Computed values

monoclinic ordered FeTe0.5Se0.5S (Pm, monoclinic), (2,2) superlattice
functional: PBEsol
average distance from Te to its 4 nearest neighbors: 2.470 Å
average distance from Se to its 4 nearest neighbors: 2.395 Å